Task: estimate the PBEsol result for YScAuAg (P4mm, no. 99).
Answer: elastic constant C13 76.35 GPa, elastic constant C33 136.0 GPa, elastic constant C44 39.70 GPa, Poisson's ratio (Hill average) 0.329, longitudinal speed of sound in a polycrystal 4.025 km/s and transverse speed of sound in a polycrystal 2.033 km/s

Q: What does r2SCAN give for SrMgZn (P-6m2, no. 187)?
A: The elastic constant C13 is 21.07 GPa, the elastic constant C33 is 29.47 GPa, the elastic constant C44 is 18.35 GPa, the Poisson's ratio (Hill average) is 0.306, the longitudinal speed of sound in a polycrystal is 3.668 km/s and the transverse speed of sound in a polycrystal is 1.940 km/s.

Task: estimate the PBEsol result for MgIrZn (I4mm).
Answer: elastic constant C13 91.30 GPa, elastic constant C33 121.1 GPa, elastic constant C44 95.79 GPa, Poisson's ratio (Hill average) 0.266, longitudinal speed of sound in a polycrystal 4.359 km/s and transverse speed of sound in a polycrystal 2.462 km/s

Q: What does BEEF-vdW give for Mg2CdHgSe4 (I-42m, no. 121)?
A: The elastic constant C13 is 35.80 GPa, the elastic constant C33 is 50.83 GPa, the elastic constant C44 is 21.01 GPa and the Poisson's ratio (Hill average) is 0.343.

Q: What does PBEsol give for Mn3Au4 (I4/mmm, no. 139) (remark: not the ground state)?
A: The elastic constant C13 is 127.4 GPa, the elastic constant C33 is 212.0 GPa, the elastic constant C44 is 78.77 GPa, the largest spin moment on one atom is 3.853 μB and the Poisson's ratio (Hill average) is 0.374.

Task: estimate the PBEsol result for Ti2CuAl3 (P6_3/mmc, no. 194).
Answer: elastic constant C13 63.92 GPa, elastic constant C33 258.8 GPa, elastic constant C44 87.80 GPa, largest spin moment on one atom 0.259 μB, Poisson's ratio (Hill average) 0.200 and longitudinal speed of sound in a polycrystal 7.495 km/s

Q: What does PBEsol give for FrInO2 (I-42d, no. 122)?
A: The elastic constant C13 is 41.63 GPa, the elastic constant C33 is 44.56 GPa, the elastic constant C44 is 23.28 GPa, the Poisson's ratio (Hill average) is 0.346, the longitudinal speed of sound in a polycrystal is 3.148 km/s and the transverse speed of sound in a polycrystal is 1.526 km/s.

Q: What does PBEsol give for Ba2SrCa (P4mm, no. 99)?
A: The elastic constant C13 is 9.60 GPa, the elastic constant C33 is 15.87 GPa, the elastic constant C44 is 12.11 GPa and the Poisson's ratio (Hill average) is 0.273.

Q: What does r2SCAN give for Ta3Mo2Fe (P4/mmm, no. 123)?
A: The elastic constant C13 is 146.8 GPa, the elastic constant C33 is 396.1 GPa, the elastic constant C44 is 63.09 GPa, the largest spin moment on one atom is 1.793 μB, the Poisson's ratio (Hill average) is 0.338 and the longitudinal speed of sound in a polycrystal is 4.930 km/s.

Q: What does rVV10 give for NbCoTe2 (P3m1, no. 156)?
A: The elastic constant C13 is 15.29 GPa, the elastic constant C33 is 51.30 GPa, the elastic constant C44 is 9.12 GPa and the Poisson's ratio (Hill average) is 0.305.

Q: What does PBEsol give for Ru4FeAl5 (P4/mmm, no. 123)?
A: The elastic constant C13 is 155.4 GPa, the elastic constant C33 is 324.3 GPa, the elastic constant C44 is 134.6 GPa, the largest spin moment on one atom is 0.963 μB, the Poisson's ratio (Hill average) is 0.272 and the longitudinal speed of sound in a polycrystal is 6.802 km/s.

Task: estimate the PBEsol result for MgTaRh2 (P4/mmm, no. 123).
Answer: elastic constant C13 117.1 GPa, elastic constant C33 171.4 GPa, elastic constant C44 79.26 GPa, Poisson's ratio (Hill average) 0.315, longitudinal speed of sound in a polycrystal 4.371 km/s and transverse speed of sound in a polycrystal 2.271 km/s

Task: estimate the LDA result for KLiPdCl6 (P312).
Answer: elastic constant C13 18.94 GPa, elastic constant C33 24.27 GPa, elastic constant C44 11.71 GPa, Poisson's ratio (Hill average) 0.349, longitudinal speed of sound in a polycrystal 3.449 km/s and transverse speed of sound in a polycrystal 1.661 km/s

Task: estimate the rVV10 result for LaPtI (P-3m1, no. 164).
Answer: elastic constant C13 22.88 GPa, elastic constant C33 39.40 GPa, elastic constant C44 11.80 GPa and Poisson's ratio (Hill average) 0.344

Task: estimate the PBEsol result for Ga4AlP3As2 (R3m).
Answer: elastic constant C13 38.19 GPa, elastic constant C33 160.4 GPa, elastic constant C44 41.79 GPa, Poisson's ratio (Hill average) 0.249, Vickers hardness (empirical estimate) 7.180 GPa and longitudinal speed of sound in a polycrystal 5.749 km/s

Q: What does LDA give for B3N2As (R32, no. 155)?
A: The elastic constant C13 is 6.64 GPa, the elastic constant C33 is 22.50 GPa, the elastic constant C44 is 1.56 GPa and the Poisson's ratio (Hill average) is 0.225.